Calculated properties

PtPdTe2Se2 in Pc, Br substituting for Te (next to 1 Pd, 2 Pt and 1 Se), 1 in 8
functional: PBEsol+DMFT
largest lasting moment of a d shell in the paramagnet: 0.052 μB
largest instantaneous moment of a d shell: 0.824 μB

D019 Fe3Ge in P63/mmc, Mn substituting for Fe, 1 in 18
functional: PBEsol+DMFT
largest lasting moment of a d shell in the paramagnet: 2.119 μB
largest instantaneous moment of a d shell: 2.734 μB

Ti₂WHfO₈ in Cmmm, No. 65, (010) surface plane, 10.0 Å thick layer
functional: PBEsol+DMFT
largest lasting moment of a d shell in the paramagnet: 0.499 μB
largest instantaneous moment of a d shell: 1.357 μB
mass enhancement of the quasiparticles: 1.584

TaTiC in R3m, No. 160, Zr_Ta center (site 1 of 2), 1 of 8 replaced
functional: PBEsol+DMFT
largest lasting moment of a d shell in the paramagnet: 0.128 μB
largest instantaneous moment of a d shell: 1.562 μB

Rh₄MnLa₂Ge₃ in P4̄m2, No. 115, Vac_Rh[0] center (site 2 of 3), calculated in a cell of 30 atoms
functional: PBEsol+DMFT
remark: not the ground state
largest lasting moment of a d shell in the paramagnet: 3.794 μB
largest instantaneous moment of a d shell: 3.917 μB

Cu2OCl2 in Fddd
functional: PBEsol+DMFT
largest lasting moment of a d shell in the paramagnet: 0.829 μB
largest instantaneous moment of a d shell: 0.922 μB

SnGaFe₁₂ in P2/m, No. 10
functional: PBEsol+DMFT
largest lasting moment of a d shell in the paramagnet: 2.286 μB
largest instantaneous moment of a d shell: 2.598 μB

CrB-type MnB, (001) surface plane, 8.8 Å thick layer
functional: PBEsol+DMFT
largest lasting moment of a d shell in the paramagnet: 2.956 μB
largest instantaneous moment of a d shell: 3.246 μB